Calculated properties

## Y4GeAsS2 [P2/m]
DFT (r2SCAN) results
CIELAB lightness L*: 62
a* coordinate in CIELAB color space: 1
b* value: 0.00
CIELAB chroma: 2

## Cs3CuHf2Te10 [P-1]
r2SCAN+rVV10 shifted to the HSE06 gap results
n∞: 2.93
optical permittivity ε_opt: 8.61
refractive index at 589 nm: 3.71
long-wavelength Δn: 0.799
Δn(589 nm): 1.469
threshold energy for direct absorption of 1 per micrometer: 1.82 eV

## C18H30F2O2P2 [P-1]
r2SCAN+rVV10 results
⟨q_Bader⟩(C): -0.05 e
⟨q_Bader⟩(H): 0.06 e
⟨q_Bader⟩(P): 1.49 e
⟨q_Bader⟩(O): -1.19 e
⟨q_Bader⟩(F): -0.69 e

## Al4Au3MgCa2 [P-4m2]
DFT (r2SCAN) results
shortest Au–Al distance: 2.51 Å
shortest Mg–Al distance: 2.71 Å
shortest Ca–Al distance: 3.26 Å

## InCo13La6 [I4/mcm]
DFT (r2SCAN) results
occupation n_5s per In atom: 1.2
indium 5s band centre (filled states only, Fermi level at zero): -5.27 eV
occupation n_5p per In atom: 2.3
indium 5p band centre (filled states only, Fermi level at zero): -1.02 eV

## Ti3Ta2C4 [C2/m]
DFT (r2SCAN) results
⟨q_Bader⟩(Ti): 1.69 e
⟨q_Bader⟩(Ta): 1.37 e
⟨q_Bader⟩(C): -1.95 e

## Sn2Zn2Sb3P [C2]
r2SCAN+rVV10 results
electron DOS mass mde: 0.14 m0
effective DOS Nc (T = 300 K): 1.3e+18 cm⁻³
energy difference between the first and second conduction bands: 0.34 eV
valence-band hole effective mass: 0.23 m0
valence-band density-of-states effective mass: 0.45 m0
NV (300 K): 7.5e+18 cm⁻³

## Zn2B2O5 [P-1]
DFT (r2SCAN) results
occupation n_3d per Zn atom: 10
centre of gravity of the occupied Zn 3d states with respect to the top of the valence band: -3.91 eV
occupation n_2p per B atom: 1.1
centre of gravity of the occupied B 2p states with respect to the top of the valence band: -4.99 eV
occupation n_2p per O atom: 5.1
centre of gravity of the occupied O 2p states with respect to the top of the valence band: -3.24 eV

## Sn2Ni4Mg3 [P-3m1]
DFT (r2SCAN) results
ε1 at 633 nm: 5.1
Im(ε) at 633 nm: 14

## Ir2Nb2GeSi [Pm]
DFT (r2SCAN) results
energy separation between the two highest valence bands: 0.00 eV

## FeGe3 [P-1]
DFT (r2SCAN) results
max. atomic-sphere spin moment ms: 1.19 Bohr magnetons

## GaCl3 [C2/m]
r2SCAN+rVV10 results
effective mass of electrons: 0.65 m0

## RhNiMg2 [P4/mmm]
DFT (r2SCAN) results
CIELAB lightness L*: 83
a* coordinate in CIELAB color space: -1
b* value: 9
CIELAB chroma: 9

## Sn2Cr3Se6 [C2/m]
DFT (r2SCAN) results
Cr 3d projected DOS at the Fermi level (states/eV per Cr atom): 0.59
Sn 5s projected DOS at the Fermi level (states/eV per Sn atom): 0.034
Sn 5p projected DOS at the Fermi level (states/eV per Sn atom): 0.30
Se 4p projected DOS at the Fermi level (states/eV per Se atom): 0.12

## CaCeCuSe3 [Cmcm]
r2SCAN+rVV10 results
hull distance: 38 meV/atom
energy of cohesion: 4.85 eV per atom
D_calc: 5.45 g cm⁻³

## CuFe2InSe4 [I-42m]
DFT (r2SCAN) results
bulk elastic modulus: 61 GPa

## In3CuY4 [P4/mmm]
DFT (r2SCAN) results
formation enthalpy: -0.52 eV per atom

## Ru2TaIn [P4/mmm]
DFT (r2SCAN) results
worst-axis resistivity scaling figure of merit ρ0 × λ: 134 ×10⁻¹⁶ Ω m²

## Al4Fe8Y [I4/mmm]
DFT (r2SCAN) results
⟨q_Bader⟩(Y): 1.63 e
⟨q_Bader⟩(Fe): -0.59 e
⟨q_Bader⟩(Al): 0.78 e

## Pd2RuTi3 [P4/mmm]
DFT (r2SCAN) results
Drude plasma energy ħΩ_p: 3.78 eV
vF,rms: 3.70 ×10⁵ m/s
λ × ρ0: 13.4 ×10⁻¹⁶ Ω m²
minimum unscreened plasma frequency: 1.33 eV
plasma frequency along the direction where it is highest: 4.53 eV
product of bulk resistivity and mean free path (ρ0λ) along the optimal axis: 9.46 ×10⁻¹⁶ Ω m²

## CdZnTe2 [P-4m2]
r2SCAN+rVV10 results
linear pressure coefficient of Eg: 80.1 meV/GPa
calculated derivative of the band gap with respect to ln V: -3.78 eV
calculated aV (lowest direct gap): -3.78 eV
bulk modulus −V(∂P/∂V): 47.2 GPa

## CuZn(SO4)2 [C2/m]
DFT (r2SCAN) results
hull distance: 17 meV/atom
energy of cohesion: 4.22 eV per atom
D_calc: 4.00 g cm⁻³

## RhMgRbCl6 [P312]
r2SCAN+rVV10 results
modulus of the magnesium nuclear quadrupole coupling e²Qq/h: 1.43 MHz
highest nuclear quadrupole resonance frequency of magnesium: 0.428 MHz
principal EFG component Vzz at the Rh site: 0.70 ×10²¹ V/m²
electric field gradient asymmetry η at the rhodium nucleus: 0.00
principal EFG component Vzz at the Cl site: 17.4 ×10²¹ V/m²
electric field gradient asymmetry η at the chlorine nucleus: 0.50

## Na6OCl4 [R-3c]
DFT (r2SCAN) results
effective mass of electrons: 0.42 m0

## Np3SrK4O12 [Im-3m]
r2SCAN+U results
calculated band gap with SOC: 1.59 eV

## Zn5Pd6Ni [Cmmm]
DFT (r2SCAN) results
mean atomic volume: 13.7 Å3/atom

## HP2-SiS2
hybrid DFT (HSE06) results
calculated energy band gap: 3.86 eV

## Ga12RhCa2 [P4/mmm]
DFT (r2SCAN) results
principal EFG component Vzz at the Ca site: 1.05 ×10²¹ V/m²
electric field gradient asymmetry η at the calcium nucleus: 0.00
modulus of the calcium nuclear quadrupole coupling e²Qq/h: 1.04 MHz
highest nuclear quadrupole resonance frequency of calcium: 0.222 MHz

## In4RhNiSr2 [Amm2]
DFT (r2SCAN) results
shear modulus: 29.2 GPa
elastic modulus (E): 74.0 GPa
Poisson's ratio ν: 0.27
D_calc: 6.94 g cm⁻³
bulk modulus −V(∂P/∂V): 49.5 GPa
A^U: 0.89

## ZnAu2La5 [I4/mcm]
DFT (r2SCAN) results
occupation n_5d per La atom: 2.4
lanthanum 5d band centre (filled states only, Fermi level at zero): -1.46 eV
occupation n_4f per La atom: 0.1
lanthanum 4f band centre (filled states only, Fermi level at zero): -1.32 eV
occupation n_5d per Au atom: 9.5
gold 5d band centre (filled states only, Fermi level at zero): -5.00 eV

## Pd2NiZr [P4/mmm]
DFT (r2SCAN) results
NN Pd–Pd separation: 2.76 Å
shortest Zr–Ni distance: 2.76 Å

## Al5Sr2Ba [P6_3/mmc]
DFT (r2SCAN) results
mean atomic volume: 27.2 Å3/atom